Simulation summary

- otherwise adsorbate-free Si(001)-(2×1), reaction SiHCl2* → SiCl2* + H* (decomposition of an adsorbed fragment; the group's H moves to a surface Si atom that is three or more bonds from its site, and its Si atom bonds to a surface Si atom that is two bonds from its site) at the two atoms of one dimer (Si-SiHCl2 and Si-H), slab model with a 2.36 nm² lateral cell: transition-state theory on r²SCAN+rVV10 (remark: this method missed its lab check on barriers; a lower path may exist) base-10 logarithm of the rate constant (s⁻¹) at 400 °C, with the start of the path as the reference state 1.1, base-10 logarithm of the rate constant (s⁻¹) at 600 °C, with the start of the path as the reference state 3.6, base-10 logarithm of the rate constant (s⁻¹) at 800 °C, with the start of the path as the reference state 5.2, base-10 logarithm of the rate constant (s⁻¹) at 1000 °C, with the start of the path as the reference state 6.4
- otherwise clean 2×1-reconstructed Si(001) with one P atom at the closest like top site that shares no bond with the site, reaction H* + H* → H2(g) (recombinative desorption) at neighbouring atoms of two dimers in one row (Si-H and Si-H), slab model with a 2.36 nm² lateral cell: transition-state theory on RPBE//r²SCAN+rVV10 (remark: r2SCAN+rVV10 missed its lab check on barriers; a bare dimer is flat rather than buckled in some state) decadic logarithm of the kinetic constant for passing over the barrier, k in s⁻¹, at 400 °C -1.3, decadic logarithm of the kinetic constant for passing over the barrier, k in s⁻¹, at 600 °C 2.2, decadic logarithm of the kinetic constant for passing over the barrier, k in s⁻¹, at 800 °C 4.4, decadic logarithm of the kinetic constant for passing over the barrier, k in s⁻¹, at 1000 °C 6.0